DFT results

[LAK] Al₃NPAs (Imm2): average electron effective mass = 0.25 mₑ
[DFT-HSE06] LiZrIrSi (F4̄3m): average electron effective mass = 0.44 mₑ